Q: What does PBEsol give for oxygen-site hydrogen (site 1 of 3) in triclinic double perovskite strontium magnesium molybdate (substituted fraction x = 1/24)?
A: The lattice constant a is 5.535 Å, the b-axis length is 5.533 Å, the unit cell dimension c is 5.577 Å, the mean dopant-site bond length (CN = 2) is 2.045 Å and the volumetric strain based on volume per atom is 0.059 %.

Task: estimate the r²SCAN result for zinc-site titanium in stannite-type Cu2ZnGeTe4 (substituted fraction x = 1/4).
Answer: lattice constant a 6.061 Å, unit cell dimension c 11.99 Å, mean dopant-site bond length (CN = 4) 2.659 Å and volumetric strain based on volume per atom 1.144 %

Q: What does PBEsol give for barium-site cerium in rock-salt barium monoxide (Fm-3m) (6.25% Ce-doped)?
A: The lattice constant a is 5.443 Å, the mean dopant-site bond length (CN = 6) is 2.389 Å and the volumetric strain based on volume per atom is -2.474 %.

Q: What does r²SCAN give for CuSi2P3 (Cc)?
A: The lattice constant a is 6.383 Å, the b-axis length is 11.10 Å and the unit cell dimension c is 6.389 Å.

Q: What does r²SCAN give for Cu2GeS3 (copper germanium sulfide) (Imm2)?
A: The lattice constant a is 3.749 Å, the b-axis length is 11.10 Å and the unit cell dimension c is 5.276 Å.

Q: What does r²SCAN give for LaCu2P2 (P4/nmm)?
A: The lattice constant a is 4.246 Å, the unit cell dimension c is 9.311 Å, the crystallographic density Dx is 6.487 g/cm3, the mean nearest-neighbor separation is 2.527 Å and the min. internuclear distance is 2.340 Å.

Q: What does PBEsol give for KAl2NbO6 (C2/c)?
A: The lattice constant a is 8.810 Å, the b-axis length is 11.53 Å, the unit cell dimension c is 6.156 Å, the crystallographic density Dx is 3.263 g/cm3, the mean nearest-neighbor separation is 1.911 Å and the lattice parameter β (conventional cell) is 113.3 °.

Q: What does r²SCAN give for zinc-site silicon in chalcopyrite zinc tin phosphide (substituted fraction x = 1/8)?
A: The lattice constant a is 5.707 Å, the unit cell dimension c is 11.14 Å, the mean dopant-site bond length (CN = 4) is 2.252 Å and the volumetric strain based on volume per atom is 0.459 %.

Q: What does r²SCAN give for Sb substituting for Hg (site 1 of 2) in AgHg2BSe4 (I-4) (1 in 8)?
A: The lattice constant a is 5.918 Å, the unit cell dimension c is 11.28 Å, the mean dopant-site bond length (CN = 4) is 2.796 Å and the volumetric strain based on volume per atom is 2.300 %.

Q: What does r²SCAN give for selenium-site arsenic in HgGa2S2Se2 (C2) (25% As-doped)?
A: The lattice constant a is 7.755 Å, the b-axis length is 10.77 Å, the unit cell dimension c is 5.550 Å, the mean dopant-site bond length (CN = 3) is 2.471 Å and the volumetric strain based on volume per atom is -0.567 %.

Q: What does r²SCAN give for Cl substituting for S (next to 4 Ba and 2 La) in Ba5La3S8 (R-3m) (1 in 16)?
A: The lattice constant a is 8.699 Å, the unit cell dimension c is 21.66 Å, the mean dopant-site bond length (CN = 6) is 3.167 Å and the volumetric strain based on volume per atom is -0.152 %.

Q: What does PBEsol give for BiAlTe3 (P21/m)?
A: The lattice constant a is 8.168 Å, the b-axis length is 4.141 Å, the unit cell dimension c is 10.71 Å, the crystallographic density Dx is 5.675 g/cm3, the mean nearest-neighbor separation is 2.768 Å and the lattice parameter β (conventional cell) is 91.07 °.